First-principles data

VYO4 (space group I41/amd), Ta_Y defect, on 1 of 6 sublattice sites | MS-PBEl (remark: doubtful: it includes the strain energy of another functional's geometry) | substitution energy 5.42 eV